Computed values

Calculations on Sr2AgCu [R3m] with HSE06 yield a density of states within about 0.2 eV of the Fermi level of 0.465 states/eV per atom.
With HSE06, we obtain for V2Cu3Ir3 [P-6m2] (on the lattice of V2Ru3Ir3) a density of states within about 0.2 eV of the Fermi level of 0.414 states/eV per atom.
Calculations on Cd3Zn2S3Se2 [R3m, No. 160] with HSE06 yield a calculated smallest direct gap of 2.159 eV and a hole mass (harmonic mean over directions) of 0.351 m_e.
Calculations on PbGe5Si2 [P3m1] with PBEsol yield a bulk modulus of 63 GPa.